Ag8 F6 S1 (space group R$\bar{3}$), point defect O$_{\mathrm{F}}$, 1 in 12
functional: DFT (LDA)
remark: doubtful: it includes the strain energy of another functional's geometry
substitution energy E$_{sub}$: 1.78 eV

KNbO3 (space group Amm2), Se substituting for Nb, 1 in 6
functional: DFT (LDA)
remark: doubtful: it includes the strain energy of another functional's geometry
substitution energy E$_{sub}$: 10.40 eV